We ran GGA-PBEsol on Cd<sub>2</sub>HgSeTe<sub>2</sub> (Cm) and found that its calculated band gap is 0.0 eV.

We ran AM05 on LiSr2AgO4 (P4/mmm) (+1.5% uniaxial strain along [001]) (remark: without LO-TO splitting) and found that its ω<sub>max</sub>(Γ) is 572 cm⁻¹.